Calculated properties

| Formula | Space group | Functional | Result |
|---|---|---|---|
| Tc2N | P63/mmc | r2SCAN+rVV10 | ratio of the second-greatest to the greatest of the three principal plasma energies 1; share of sunlight that a flat surface absorbs 41 %; transmittance of daylight through a film 10 nm thick 14 %; plasmonic quality −ε1/ε2 at 633 nm 0.00; reflectance at 633 nm 55 %; contrast of the reflectance between polarisations at 633 nm 6 points |
| InGa2Sb3 | Cc | r2SCAN+rVV10 | theoretical band gap 0.32 eV |
| BiO4Sc | P2/c | HSE06 with spin-orbit coupling where it matters, over all directions | electron effective mass 0.44 m_e |
| MgYZn4 | P6/mmm | r2SCAN with the coupling to phonons | Sommerfeld coefficient γ in r2SCAN 10.56 mJ/(mol K²) |
| Cu2In3La3 | C2/m | r2SCAN, with independent particles | film's extinction coefficient k at 365 nm 2.29; film's refractive index n at 365 nm 2.05 |
| Cu6Zn3Sn3Se4S8 | Cm | r2SCAN meta-GGA | shear modulus 30 GPa; Young's modulus 79 GPa |
| NSnZr3 | Pm-3m | r2SCAN meta-GGA | volume 18.4 Å³/atom |
| Be3Te4Zn | P-43m | HSE06 hybrid DFT | theoretical least direct gap 2.64 eV; density 5.22 g/cm³; energy above competing phases 23 meV/atom |